According to transition-state theory on r2SCAN+rVV10, the reaction [C4H7O2]* + MoCl5 → Cl* + [C4H7O2]MoCl4* at a full inhibitor layer of butanoic acid (bound by nPrCOOH → C4H7O2* + ½ H2; 5.6 per nm²) on clean TiN (100) facet (1.78 nm² surface unit cell, gas-phase pressure of 10 Pa) (remark: not checked against measurements; each molecule is taken to wait as the bound ion; from a constrained structure, not a true saddle; with estimated vibrations) has a log10 of the fraction of impinging molecules that react at 400 °C of -19.8.
At the transition-state theory on optB88-vdW//r2SCAN+rVV10 level, the reaction O-H* + Ru(EtCp)(dmpd) → O-Ru(EtCp)* + Hdmpd (Ru(EtCp)(dmpd) = (2,4-dimethylpentadienyl)(ethylcyclopentadienyl)ruthenium) on amorphous MoO$_3$ with 4.1 OH/nm² (model of the native oxide on Mo) (1.46 nm² surface unit cell, gas-phase pressure of 10 Pa) (remark: r2SCAN+rVV10 missed its lab check on sticking probabilities; an upper limit; from a constrained structure, not a true saddle; one patch of a glass that a learned potential made; with estimated vibrations) shows a log10 of the fraction of impinging molecules that react at 250 °C of -1.0.
According to transition-state theory on optB88-vdW//r2SCAN+rVV10, the reaction Mo(CO)6 → Mo(CO)5* + CO* at a full inhibitor layer of (dimethylamino)dimethyl(octyl)silane (bound by SiMe2(nOct)(NMe2) → SiC11H26N* + CH3*; 1.3 per nm²), less one molecule per cell, on bare W(110) (1.48 nm² cell, gas at 10 Pa) (remark: not checked against measurements; an upper limit; with estimated vibrations) has a log10 of the fraction of impinging molecules that react at 250 °C of 0.0.
At the transition-state theory on r2SCAN+rVV10 level, the reaction Ru(EtCp)2 → C14H17Ru* + H* (by C-H scission; Ru(EtCp)2 = bis(ethylcyclopentadienyl)ruthenium) at a full inhibitor layer of (dimethylamino)dimethyl(3,3,3-trifluoropropyl)silane (bound by SiMe2(C2H4CF3)(NMe2) → SiC7H15NF3* + ½ H2; 1.9 per nm²) on clean Ru(0001) surface (1.57 nm² surface unit cell, gas-phase pressure of 10 Pa) (remark: not checked against measurements; an unconfirmed saddle; may include the layer's own decomposition; other bonds change too; the inhibitors move aside, over an unknown barrier; the true top may be higher; with estimated vibrations) shows a log10 of the fraction of impinging molecules that react at 250 °C of 0.0.
At the transition-state theory on optB88-vdW//r2SCAN+rVV10 level, the reaction [C4H9O3P]H* + Ru(EtCp)(dmpd) → [C4H9O3P]Ru(EtCp)* + Hdmpd (Ru(EtCp)(dmpd) = (2,4-dimethylpentadienyl)(ethylcyclopentadienyl)ruthenium) at a full inhibitor layer of butylphosphonic acid (bound by BuPO3H2 + OH* → PC4H10O3* + H2O; 3.4 per nm²) on a-SiO$_2$ with an OH site density of 4.1 sites/nm² (1.45 nm² surface unit cell, gas-phase pressure of 10 Pa) (remark: not checked against measurements; a higher saddle may lie on the way; an unconfirmed saddle; one patch of a glass that a learned potential made; the slab has a lower form; with estimated vibrations) shows a log10 of the fraction of impinging molecules that react at 250 °C of -10.0.
According to transition-state theory on r2SCAN+rVV10, the reaction [C4H9O3P]H* + MoF6 → [C4H9O3P]MoF5* + HF at a full inhibitor layer of butylphosphonic acid (bound by BuPO3H2 → PC4H10O3* + ½ H2; 5.9 per nm²), less one molecule per cell, on clean Mo(110) surface (1.54 nm² surface unit cell, gas-phase pressure of 10 Pa) (remark: not checked against measurements; each molecule is taken to wait as the bound ion; from a constrained structure, not a true saddle; the reference layer relaxed to a lower form; the top may be a constrained point on the way into the layer; with estimated vibrations) has a log10 of the fraction of impinging molecules that react at 400 °C of 0.0.
At the transition-state theory on rev-vdW-DF2//r2SCAN+rVV10 level, the reaction C4H7O2* + H2O → nPrCOOH + OH* at a full inhibitor layer of butanoic acid (bound by nPrCOOH + OH* → C4H7O2* + H2O; 5.0 per nm²) on a-HfO$_2$ with an OH site density of 6.7 sites/nm² (1.19 nm² surface unit cell, gas-phase pressure of 10 Pa) (remark: r2SCAN+rVV10 missed its lab check on layers' densities and losses; one patch of a glass that a learned potential made; the products lie above the transition state; the saddle covers only an earlier part of the step; the saddle may be that of another motion; the top comes before the co-reactant splits; with estimated vibrations) shows a log10 of the fraction of impinging molecules that react at 250 °C of -8.3.
At the transition-state theory on HSE06-D3(BJ)//r2SCAN+rVV10 level, the reaction Mo(C6H6)2 → Mo(C6H6)* + C6H6 on wurtzite CoO(0001) with 5.7 bridging OH per nm² (a model of native cobalt oxide) (1.40 nm² surface unit cell, gas-phase pressure of 10 Pa) (remark: r2SCAN+rVV10 missed its lab check on sticking probabilities; a lower path may exist; a structure isn't fully relaxed) shows a log10 of the fraction of impinging molecules that react at 250 °C of -7.4.
According to transition-state theory on rev-vdW-DF2//r2SCAN+rVV10, the reaction O-H* + Ru(EtCp)(dmpd) → O-Ru(EtCp)* + Hdmpd (Ru(EtCp)(dmpd) = (2,4-dimethylpentadienyl)(ethylcyclopentadienyl)ruthenium) on a-TiO$_2$ with an OH site density of 4.1 sites/nm² (1.46 nm² surface unit cell, gas-phase pressure of 10 Pa) (remark: this method missed its lab check on sticking probabilities; a lower path may exist; one patch of a glass that a learned potential made) has a log10 of the fraction of impinging molecules that react at 250 °C of -3.1.
At the transition-state theory on r2SCAN+rVV10 level, the reaction O-H* + MoCl5 → O-MoCl4* + HCl at a full inhibitor layer of aniline (bound by aniline + OH* → C6H6N* + H2O; 3.3 per nm²), less one molecule per cell, on hydroxylated hexagonal La$_2$O$_3$(0001) slab with a surface OH concentration of 10.0 nm⁻² (1.20 nm² surface unit cell, gas-phase pressure of 10 Pa) (remark: not checked against measurements; from a constrained structure, not a true saddle; the slab has a lower form; the surface has many forms, and lower ones may exist; the true top may be higher; with estimated vibrations) shows a log10 of the fraction of impinging molecules that react at 400 °C of 0.0.
According to transition-state theory on r2SCAN+rVV10, the reaction [C3H7O]* + HfCl4 → Cl* + [C3H7O]HfCl3 at a full inhibitor layer of isopropanol (bound by iPrOH → C3H7O* + ½ H2; 3.4 per nm²) on bare Cu(111) (1.48 nm² cell, gas at 10 Pa) (remark: not checked against measurements; an upper limit; with estimated vibrations) has a log10 of the fraction of impinging molecules that react at 250 °C of 0.0.